W(110) with adsorbed SiH3OH by rev-vdW-DF2 (remark: some starts fell apart, so it may be short-lived) -> minimum adsorbate–surface Si–W distance 2.51 Å, minimum adsorbate–surface H–W distance 1.82 Å, d(O–H) in the adsorbate 0.97 Å, d(O–Si) in the adsorbate 1.65 Å, largest Si-H bond length inside the adsorbate 1.76 Å
SiH4 adsorbed on clean tetragonal W2N(001) (β-Mo2N type), coverage 0.68 per nm², reacted: split into SiH (on W) and 3 × H (on W), 3 Si-H bonds opened by RPBE (remark: the surface is metastable, as it has a lower form) -> shortest Si-W bond length between adsorbate and surface 2.53 Å